DFT results

DFT-PBEsol run on Sr2CaNiSi in P-6m2, wavelength: 633, thickness: 10 finished: ⟨σ_abs⟩/V over the 400–700 nm band for a small sphere in H₂O = 48.6 μm² per μm³, ⟨σ_abs⟩/V over the 700–1350 nm band for a small sphere in H₂O = 9.7 μm² per μm³, mean interband contribution to Im ε between 800 and 2500 nm = 27.8